Calculated properties

r2SCAN gives a sheet of CdI2-type FeBr2 in P-3m1 (3 layers) a magnetic moment of 1.33 μB per atom.
r²SCAN+rVV10 gives IrNi3(11-20) surface in R-3m, No. 166 (slab thickness = 7.8 Å) a magnetic moment of 0.75 μB per atom.